| Formula | Space group | Case | Theory | Result |
|---|---|---|---|---|
| CrNiAs | P-62m | +4.5% shear strain between [11-20] and [1-100] | CHGNet 0.3.0 (machine-learned potential) | strain energy 1.833 meV atom⁻¹; tangential stress 1.007 GPa |
| AgMo | No. 65 | +0.75% shear strain between [010] and [100] | PET-MAD-S 1.6 (machine-learned potential) | strain energy 0.268 meV atom⁻¹; tangential stress 0.657 GPa |
| ordered InP0.4As0.6 | No. 44 | -0.75% biaxial strain in the (010) plane | GFN1-xTB (tight binding) | strain energy 0.823 meV atom⁻¹; mean in-plane stress (negative in compression) -0.636 GPa |
| NbWTe4 | - | sheet, +3% uniaxial strain in its plane, at right angles to a shortest lattice vector, other dimensions held | PET-OMat-S (machine-learned potential) | strain energy 5.631 meV atom⁻¹; σ2D (uniaxial, tensile positive) 1.543 N/m |